First-principles data

Compound & Space group & System & Theory & Result \\
\hline
tetragonal AgZn2GaO4 (silver zinc gallium oxide) & #121 & (100)-oriented surface, thickness t = 4.8 Å & HISS & ionization potential 8.03 eV \\
hexagonal HfRhGe (hafnium rhodium germanide) & #189 & (10-10)-oriented surface, thickness t = 11.3 Å & PBEsol & WF 4.02 eV \\